DFT results

formula & space group & system & functional & remark & enthalpy of formation [eV atom⁻¹] \\
\hline
GaN4Sc2Y & #1 & P1 ordered phase, 50% dissimilar pairs & r2SCAN & - & -1.57 \\
Pt6Se & R-3m & - & r2SCAN & - & 0.17 \\
C10H22 & P-1 & - & SOGGA & doubtful: it includes the strain energy of another functional's geometry & -0.20 \\
CuLi2S4Sb & #7 & - & r2SCAN & - & -0.78 \\
SrCaIr2In8 & Pmm2 & - & PET-OMat-S (machine-learned potential) & - & -0.35 \\
CoRh & P4/nmm & - & LDA & - & 0.07 \\
Cu8GaGe2 & #71 & - & PBEsol & - & -0.01 \\
AlRhRuTi & #216 & - & r2SCAN & - & -1.06 \\
GaIn3N2Sb2 & #6 & - & rSCAN & doubtful: it includes the strain energy of another functional's geometry & -0.02 \\
Al4As6B3P & #44 & - & PET-OMAD-S (machine-learned potential) & - & -0.11 \\
ordered InSe0.25S0.75 & #8 & - & r2SCAN+D3(BJ) & doubtful: it includes the strain energy of another functional's geometry & -0.73 \\
La6O6S2Se & #162 & - & LAK & doubtful: it includes the strain energy of another functional's geometry & -3.53 \\
AgCr4S8Zn & #216 & - & r2SCAN & - & -0.95 \\
Be3Cd2S3Se2 & #44 & - & PET-OMAD-S (machine-learned potential) & - & -0.76 \\
LaRuSi2 & Cmcm & - & HSE06 & doubtful: it includes the strain energy of another functional's geometry & -0.95 \\
Al2Ga2NSb3 & #156 & - & r2SCAN+rVV10 & doubtful: it includes the strain energy of another functional's geometry & 0.00 \\